DFT results

## otherwise clean GaN(11-20), reaction NH3(g) + H* → NH2* + H2(g) (exchange with a surface group; the molecule's H atom bonds to the surface group's H atom, and the rest of the molecule stays on the surface) at a surface Ga atom, 1.14 nm² cell
ωB97M-V//r2SCAN+rVV10 results
remark: not checked against measurements; a higher saddle may lie on the way; the barrier may be largely the molecule's release from another site; the saddle covers only a later part of the step; the saddle covers only part of the step
reverse activation barrier measured from the adsorbed final state: 0.13 eV